DFT results

* gas-phase dissociative electron attachment e⁻ + AsH(OMe) → AsH + OCH3⁻: PBE0-D3(BJ)//ωB97X-D3(BJ) (remark: not checked against measurements) thermochemical threshold at 0 K 1.29 eV
* gas-phase DEA reaction AlH2Cl + e⁻ → AlHCl⁻ + H: CCSD(T)//ωB97X-D3(BJ) (remark: not checked against measurements) thermochemical threshold at 0 K 1.96 eV
* gas-phase DEA reaction MgCl(OH) + e⁻ → Mg(OH)⁻ + Cl: CCSD(T)//ωB97X-D3(BJ) (remark: not checked against measurements) thermochemical threshold at 0 K 3.64 eV
* dissociative (e,2e) reaction of gas-phase SnHCl2 leading to neutral SnCl2 and the H⁺ ion: B2GP-PLYP-D3(BJ)//ωB97X-D3(BJ) (remark: not checked against measurements) thermochemical threshold at 0 K 14.47 eV
* gas-phase DEA reaction ReO3(NH2) + e⁻ → ReO2(NH2)⁻ + O: B2GP-PLYP-D3(BJ)//ωB97X-D3(BJ) (remark: not checked against measurements) thermochemical threshold at 0 K 4.61 eV
* the gas-phase dissociative electron attachment e⁻ + Ru(CO)(PF3) → Ru(CO) + PF3⁻: PBE0-D3(BJ)//ωB97X-D3(BJ) (remark: not checked against measurements; a ground state's spin is unsure) thermochemical threshold at 0 K 1.88 eV
* gas-phase ion-pair formation e⁻ + SiH2(SiMe3) → SiH(SiMe3)⁺ + H⁻ + e⁻: PBE0-D3(BJ)//ωB97X-D3(BJ) (remark: not checked against measurements) thermochemical threshold at 0 K 9.83 eV
* gas-phase DEA reaction WF4Cl2 + e⁻ → WF4Cl⁻ + Cl: PBE0-D3(BJ)//ωB97X-D3(BJ) (remark: not checked against measurements) thermochemical threshold at 0 K 0.48 eV
* dissociative ionization of gas-phase SiClBrI by electron impact to give SiBrI⁺ + Cl + 2e⁻: CCSD(T)//ωB97X-D3(BJ) (remark: not checked against measurements) thermochemical threshold at 0 K 11.79 eV
* the gas-phase ion-pair formation e⁻ + IrF2Cl2 → IrFCl2⁺ + F⁻ + e⁻: PBE0-D3(BJ)//ωB97X-D3(BJ) (remark: not checked against measurements; a ground state's spin is unsure) thermochemical threshold at 0 K 9.91 eV
* electron-impact ion-pair formation of Co⁺ and H⁻ from gas-phase CoH: PBE0-D3(BJ)//ωB97X-D3(BJ) (remark: not checked against measurements) thermochemical threshold at 0 K 9.53 eV
* gas-phase dissociative ionization e⁻ + RhMeF2 → RhMeF + F⁺ + 2 e⁻: ωB97M-V//ωB97X-D3(BJ) (remark: not checked against measurements) thermochemical threshold at 0 K 21.37 eV
* the gas-phase dissociative ionization e⁻ + SnH2(NH2) → SnH(NH2) + H⁺ + 2 e⁻: ωB97M-V//ωB97X-D3(BJ) (remark: not checked against measurements) thermochemical threshold at 0 K 14.94 eV
* the gas-phase ion-pair formation e⁻ + AlBr3(NHMe2) → AlBr2(NHMe2)⁺ + Br⁻ + e⁻: CCSD(T)//ωB97X-D3(BJ) (remark: not checked against measurements) thermochemical threshold at 0 K 7.16 eV
* the gas-phase dissociative ionization e⁻ + BMe(NH2)2 → BMe(NH2) + NH2⁺ + 2 e⁻: r²SCAN-D4//ωB97X-D3(BJ) (remark: not checked against measurements) thermochemical threshold at 0 K 16.21 eV
* gas-phase dissociative ionization e⁻ + Rh(EtCp)(CO) → Rh(EtCp) + CO⁺ + 2 e⁻: ωB97M-V//ωB97X-D3(BJ) (remark: not checked against measurements; a ground state's spin is unsure) thermochemical threshold at 0 K 16.00 eV
* the gas-phase dissociative ionization e⁻ + GeFI → GeF + I⁺ + 2 e⁻: r²SCAN-D4//ωB97X-D3(BJ) (remark: not checked against measurements) thermochemical threshold at 0 K 13.35 eV
* electron-attachment-induced CH3 loss from gas-phase C2H5Cl giving CH2Cl⁻, parent molecule: chloroethane: r²SCAN-D4//ωB97X-D3(BJ) (remark: not checked against measurements) thermochemical threshold at 0 K 2.95 eV
* reaction SO(OH)2(g) + e⁻ → SO(OH)⁺(g) + OH⁻(g) + e⁻, parent molecule: sulfurous acid: B2GP-PLYP-D3(BJ)//ωB97X-D3(BJ) (remark: not checked against measurements) thermochemical threshold at 0 K 10.07 eV
* dissociative ionization of gas-phase BeF2 by electron impact to give BeF⁺ + F + 2e⁻: B2GP-PLYP-D3(BJ)//ωB97X-D3(BJ) (remark: not checked against measurements) thermochemical threshold at 0 K 16.19 eV
* dissociative ionization of gas-phase CF2ClBr by electron impact to give CFClBr⁺ + F + 2e⁻: r²SCAN-D4//ωB97X-D3(BJ) thermochemical threshold at 0 K 12.85 eV
* the gas-phase dissociative ionization e⁻ + GaCl2I → GaClI + Cl⁺ + 2 e⁻: PBE0-D3(BJ)//ωB97X-D3(BJ) (remark: not checked against measurements) thermochemical threshold at 0 K 16.94 eV
* gas-phase dissociative electron attachment e⁻ + NiF(dmamp) → NiF⁻ + dmamp, dmamp: 1-dimethylamino-2-methyl-2-propoxo: r²SCAN-D4//ωB97X-D3(BJ) (remark: not checked against measurements; a ground state's spin is unsure) thermochemical threshold at 0 K 3.04 eV
* the gas-phase dissociative ionization e⁻ + MnI(CO)2 → MnI(CO)⁺ + CO + 2 e⁻: r²SCAN-D4//ωB97X-D3(BJ) (remark: not checked against measurements) thermochemical threshold at 0 K 8.24 eV
* gas-phase dissociative electron attachment e⁻ + MoMeF3 → MoF3⁻ + CH3: r²SCAN-D4//ωB97X-D3(BJ) (remark: not checked against measurements; a ground state's spin is unsure) thermochemical threshold at 0 K 1.09 eV
* the gas-phase dissociative ionization e⁻ + OsOCl3 → OsOCl2 + Cl⁺ + 2 e⁻: ωB97M-V//ωB97X-D3(BJ) (remark: not checked against measurements) thermochemical threshold at 0 K 15.46 eV
* gas-phase dissociative electron attachment e⁻ + AlH2(SiMe3) → AlH2⁻ + SiMe3: r²SCAN-D4//ωB97X-D3(BJ) (remark: not checked against measurements) thermochemical threshold at 0 K 1.74 eV
* dissociative (e,2e) reaction of gas-phase GeHBr3 leading to neutral GeHBr2 and the Br⁺ ion: B2GP-PLYP-D3(BJ)//ωB97X-D3(BJ) (remark: not checked against measurements) thermochemical threshold at 0 K 14.95 eV
* gas-phase dissociative ionization e⁻ + Cu(acac)(CNMe) → Cu(CNMe) + acac⁺ (rearranged) + 2 e⁻, CNMe: methyl isocyanide, acac: acetylacetonato: r²SCAN-D4//ωB97X-D3(BJ) (remark: not checked against measurements) thermochemical threshold at 0 K 12.96 eV
* ZnCl + I⁻ channel of DEA to gaseous ZnClI: B2GP-PLYP-D3(BJ)//ωB97X-D3(BJ) (remark: not checked against measurements) thermochemical threshold at 0 K 0.30 eV
* the gas-phase dissociative electron attachment e⁻ + Si(NMe2)(OH) → Si(NMe2)⁻ + OH: PBE0-D3(BJ)//ωB97X-D3(BJ) (remark: not checked against measurements; a ground state's spin is unsure) thermochemical threshold at 0 K 4.71 eV
* the gas-phase dissociative ionization e⁻ + MoCp(OH) → Mo(OH)⁺ + Cp + 2 e⁻: PBE0-D3(BJ)//ωB97X-D3(BJ) (remark: not checked against measurements) thermochemical threshold at 0 K 11.53 eV